Simulation summary

formula & symmetry & case & theory & result \\
\hline
rhombohedral La$_{4}$MgFe$_{2}$O$_{12}$ (lanthanum magnesium iron oxide) & R-3 & - & r²SCAN+U & ΔH$_{f}$ -2.79 eV per atom \\
triclinic BaFe$_{2}$P$_{4}$O$_{14}$ & P-1 & - & HSE06 & highest magnetic moment on any atom 4.09 μ_B; magnetization 0.00 T; ferromagnetic stabilization energy relative to the lowest competing magnetic order -10 meV per magnetic atom \\
CsZr5N6 & P63/mmc & - & r²SCAN+rVV10 & Wulff-shape surface energy Σγ_hkl A$_{hkl}$/ΣA_hkl 0.64 J m-2; relative area of the most exposed facet family in the Wulff construction 80 %; Wulff shape elongation 1 \\
orthorhombic YCsSiS$_{4}$ & P2$_{1}$2$_{1}$2$_{1}$ & - & r2SCAN & modulus of elasticity in shear 14 GPa; tensile modulus 35 GPa \\
rhombohedral Mg$_{3}$NiTi$_{4}$O$_{12}$ (magnesium nickel titanium oxide) & R-3 & - & r2SCAN & modulus of elasticity in shear 94 GPa; tensile modulus 242 GPa \\
tetragonal CsMg$_{4}$Sb$_{3}$ (cesium magnesium antimonide) & P4/mmm & - & r²SCAN+rVV10 & magnetic moment 0.00 μ_B/atom \\
trigonal Ta$_{4}$Ti$_{13}$O$_{4}$N$_{15}$(0001) surface & P-3m1 & - & r2SCAN & surface formation energy 0.04 J m-2 \\
Sr5Te2S3 & R-3m & - & r²SCAN+rVV10 & ΔH$_{f}$ -2.27 eV per atom \\
Ta2Re & I4/mmm & (103) surface & r2SCAN & E$_{vac}$ − E$_{F}$ 4.80 eV \\
rhombohedral MgNiF$_{6}$ (magnesium nickel fluoride) & R-3 & - & HSE06 & computed lowest direct bandgap 4.18 eV \\
monoclinic RhTi$_{2}$Se$_{4}$ (rhodium titanium selenide) & C2/m & - & r2SCAN & ΔH$_{f}$ -1.08 eV per atom \\
tetragonal Hg$_{2}$CuBS$_{4}$ & I-4 & - & HSE06 & computed band gap 1.25 eV \\
orthorhombic cadmium zirconate & Pna2$_{1}$ & - & r2SCAN & ΔH$_{f}$ -2.71 eV per atom \\
rhombohedral Sc$_{3}$Zr$_{5}$N$_{8}$ (scandium zirconium nitride) & R-3m & - & r²SCAN+rVV10 & bulk elastic modulus 248 GPa \\
V4Cd2C3 & P-3m1 & - & r2SCAN & ΔH$_{f}$ -0.43 eV per atom \\
cubic BaPbHf$_{2}$O$_{6}$ (barium lead hafnium oxide) & Fm-3m & (100)-oriented surface & r2SCAN & surface formation energy 1.10 J m-2 \\